* tetragonal TlGaS$_2$ (thallium thiogallate) (I4/mcm): LDA arithmetic mean of the Voigt and Reuss shear moduli 19.33 GPa, polycrystalline Young's modulus (Hill) 50.42 GPa, single-crystal elastic constant C11 65.63 GPa, single-crystal elastic constant C12 24.08 GPa, single-crystal elastic constant C13 23.77 GPa
* Li2MgPb (Fm-3m): MACE-MPA-0 (machine-learned potential) arithmetic mean of the Voigt and Reuss shear moduli 12.51 GPa, polycrystalline Young's modulus (Hill) 31.65 GPa, single-crystal elastic constant C11 25.43 GPa, single-crystal elastic constant C12 21.01 GPa, single-crystal elastic constant C44 31.88 GPa, ν$_H$ 0.265
* t-tellurium: r²SCAN arithmetic mean of the Voigt and Reuss shear moduli 11.92 GPa, polycrystalline Young's modulus (Hill) 29.04 GPa, single-crystal elastic constant C11 22.10 GPa, single-crystal elastic constant C12 5.65 GPa, single-crystal elastic constant C13 17.60 GPa [measured: shear modulus 15.7 GPa (291 K), Young's modulus 41 GPa, C11 32.7 GPa (single crystal, 295 K, sound velocity), C12 9 GPa (single crystal, 293 K, ultrasonic), C13 24.5 GPa (single crystal)]
* rhombohedral ordered In$_{0.4}$Al$_{0.6}$As$_{0.6}$Sb$_{0.4}$ (R3m): MACE-MPA-0 (machine-learned potential) arithmetic mean of the Voigt and Reuss shear moduli 20.80 GPa, polycrystalline Young's modulus (Hill) 55.03 GPa, single-crystal elastic constant C11 83.49 GPa, single-crystal elastic constant C12 34.53 GPa, single-crystal elastic constant C13 33.33 GPa, single-crystal elastic constant C33 98.21 GPa
* orthorhombic Mg$_3$B$_2$Se$_6$ (Pnnm): MACE-MPA-0 (machine-learned potential) arithmetic mean of the Voigt and Reuss shear moduli 21.16 GPa, polycrystalline Young's modulus (Hill) 55.02 GPa, ν$_H$ 0.300, v$_L$ (polycrystal) 4.361 km/s, isotropic aggregate V$_S$ 2.331 km/s, θ$_D$ from elastic constants 276.5 K
* trigonal ordered GaTe$_{0.25}$Se$_{0.5}$S$_{0.25}$ (P3m1): SevenNet-0+D3(BJ) (machine-learned potential) arithmetic mean of the Voigt and Reuss shear moduli 13.22 GPa, polycrystalline Young's modulus (Hill) 34.29 GPa, single-crystal elastic constant C11 63.80 GPa, single-crystal elastic constant C12 23.83 GPa, single-crystal elastic constant C13 12.53 GPa, single-crystal elastic constant C33 39.06 GPa
* rhombohedral B$_3$Al$_4$NAs$_6$ (R3m): PET-OMAD-S+D3(BJ) (machine-learned potential) arithmetic mean of the Voigt and Reuss shear moduli 42.30 GPa, polycrystalline Young's modulus (Hill) 110.6 GPa, single-crystal elastic constant C11 146.3 GPa, single-crystal elastic constant C12 54.51 GPa, single-crystal elastic constant C13 59.86 GPa, single-crystal elastic constant C33 241.1 GPa
* cubic CsOs$_2$S$_6$ (Fd$\bar{3}$m): PET-OMat-S (machine-learned potential) arithmetic mean of the Voigt and Reuss shear moduli 31.95 GPa, polycrystalline Young's modulus (Hill) 82.00 GPa, single-crystal elastic constant C11 102.4 GPa, single-crystal elastic constant C12 43.43 GPa, single-crystal elastic constant C44 33.69 GPa, ν$_H$ 0.283